First-principles data

| Compound | Symmetry | Case | lab value | Theory | Calculated band gap [eV] |
|---|---|---|---|---|---|
| Au4In2SnSb | I4/mmm | (100) surface, 11.2 Å film | - | HSE | 0.00 |
| PdZrSb2 (palladium zirconium antimonide) | P4/nmm | (1 0 0)-oriented surface, 8.5 Å thick film | - | r²SCAN | 0.00 |
| Sc2Cr2CSi2(1 0 0) slab | C2/m | 12.7 Å thick film | - | GGA-PBEsol | 0.00 |
| ZrNbO4 | C2/m | - | - | r²SCAN-L | 0.22 |
| ScGa2N3 (scandium gallium nitride) | Cmc2_1 | (1 1 0)-oriented surface, 9.7 Å thick film | - | r²SCAN+D3(BJ)-ATM+SOC | 2.59 |
| CdSnSCl2 | Cmcm | freestanding sheet, 1 ML | bulk CdSnSCl2 (orthorhombic): band gap 2.87 eV | HSE | 3.93 |
| ordered Hg0.2Zn0.8Se0.4Te0.6 | R3m | - | - | GGA-PBEsol | 0.00 |
| La-Cu-Zn compound La3Cu2Zn7 | C2/m | (1 0 0)-oriented surface, 13.2 Å thick film | - | HSE12s | 0.00 |
| Co-Pd-Ni compound Co3PdNi | Cmcm | (0 0 1)-oriented surface, 8.1 Å thick film | - | r²SCAN+rVV10 | 0.00 |
| Hf2ZrTaS8 | C2/m | - | - | HISS+SOC | 0.00 |
| AgTeI | C2/m | - | - | HSE | 1.01 |
| B4P2AsSb | Cm | (010) surface, 5.0 Å film | - | HSE | 0.52 |
| Ti8Al2C3NO2 | Cm | - | - | HSE | 0.00 |
| ordered InP0.25As0.25Sb0.5 | P3m1 | - | - | HSE | 0.00 |
| neptunium monotelluride(1 1 0) slab | Pm-3m | 10.4 Å thick film | - | r²SCAN | 0.00 |
| Ti2NbSb (titanium niobium antimonide) | P4/mmm | (1 1 0)-oriented surface, 7.3 Å thick film | - | HSE | 0.00 |
| ordered Ta0.1Nb0.9(1 1 0) slab | P4/mmm | 9.2 Å thick film | - | HSE | 0.00 |
| CsScMnBr6 (cesium scandium manganese bromide) | P312 | (11-20)-oriented surface, 6.8 Å thick film | - | HISS | 5.07 |
| ordered Ta0.5Nb0.5W2(11-20) slab | P-3m1 | 4.5 Å thick film | - | optPBE-vdW | 0.00 |
| vanadium monosulfide(11-20) slab | P-6m2 | 7.8 Å thick film | - | PBEsol+DMFT | 0.00 |
| tetratantalum hafnium pentacarbide(0 0 1) slab | I4/mmm | 11.2 Å thick film | - | GGA-PBEsol | 0.00 |
| Sc6CuTeSe | P-6 | - | - | HISS | 0.00 |
| 4H-SiC | P63mc | - | band gap 3.26 eV (4H, 300 K) | HSE | 3.22 |
| LaRuPbSi (lanthanum ruthenium lead silicide) | P2_1/m | - | - | vdW-DF-cx | 0.00 |
| GdPdSb | - | (10-10) film, about 8 Å thick, with Au for the outermost Pd | - | HSE | 0.00 |
| LuMn2C2 | Fddd | - | - | HSE | 0.00 |
| TiNb | - | (110) film, about 10 Å thick | - | HSE | 0.00 |
| Y6As5Bi(0 1 0) slab | C2/m | 18.6 Å thick film | - | HSE | 0.00 |
| ordered Cd0.4Zn0.6S0.2Te0.8(11-20) slab | R3m | 8.6 Å thick film | - | HISS | 2.76 |
| Ru-Al compound RuAl8 | - | thin film exposing the (100) face, ~13 Å thick ({110} of the parent cubic lattice), outermost Al replaced by Ga | - | LDA | 0.00 |
| Al3BN2P2 | P3m1 | - | - | SCAN+rVV10 | 0.00 |
| Ca-Ta-Ir compound CaTaIr | P4/nmm | - | - | BEEF-vdW | 0.00 |